{"formula": "alpha-Al2O3", "sg": "R-3c, #167", "case": "Y–Hf defect pair (Y_Al–Hf_Al), in its lowest form at each charge", "xc": "HSE06", "remark": "not checked against measurements", "relaxation volume in charge state -1 with the Fermi level at the valence band maximum [Å³]": 28.8, "ΔV_rel (q = -1, EF = EC) [Å³]": 20.6, "gradient of formation energy against tensile biaxial strain, (001) plane, charge -1, p-type limit (EF at VBM) [meV/%]": -806, "rate of change of the formation energy with uniaxial-stress tensile strain along [100], q = -1, Fermi energy at the valence band edge, lowest value over orientations [meV/%]": -324, "formation energy change per unit tensile strain under [100] uniaxial stress, highest value over orientations, q = -1, EF at the valence band maximum [meV/%]": -243}
{"formula": "Nb at the Σ11 (113)[1-10] symmetric tilt grain boundary in fcc Rh", "case": "one solute atom per 0.84 nm²", "xc": "PBEsol", "remark": "only its sign in r2SCAN was checked against measurements", "change in Griffith work of interfacial separation per solute atom (Rice-Wang, negative if embrittling), solute kept at the site where cleavage finds it [eV]": -0.04}
{"formula": "bare RuAl(110) surface", "case": "ordered monolayer of the thiol C4H10S (R-SH → RS* + ½ H2, R = butyl), 5.32 molecules per nm², 2 per cell", "xc": "rev-vdW-DF2", "remark": "this kind of calculation missed its lab check; r2SCAN+rVV10's magnetism here may be an artefact; such changes were mostly too negative", "work-function modification Δϕ due to the coating [eV]": -1.42}
{"formula": "clean InP(111)A-(2×2) surface", "case": "reaction PH2C(CH3)3(g) → PHC(CH3)3* + H* (dissociative adsorption; PHC(CH3)3 goes to the In atom and H to the P atom) at two bonded surface atoms (bare In and bare P), 1.80 nm² cell", "xc": "HSE06-D3(BJ)//r²SCAN+rVV10", "remark": "r2SCAN+rVV10 missed its lab check on barriers", "activation energy with respect to the adsorbed reactant [eV]": 1.16, "ETS relative to separated reactants [eV]": 0.18, "reverse barrier [eV]": 1.05}